DFT results

With r2SCAN+rVV10, we obtain for BaAsSe3 (Pna21) an average Bader volume of Ba of 27.2 Å^3, an average Bader volume of As of 19.6 Å^3 and an average Bader volume of Se of 33.6 Å^3.